Calculated properties

According to HISS, Si_C near the 4H-SiC(11-20)/SiO2 interface (0.5 Å into the 4H-SiC from interface 1, at a site bonded to 4 Si) (remark: one site in one model; one charge is only metastable; includes a wider rearrangement of the stack; involves a charge that breaks a bond of the interface's own; the same calculation in HSE06 missed its lab check) has a defect level (0/-1) above EV of 4H-SiC of 3.81 eV.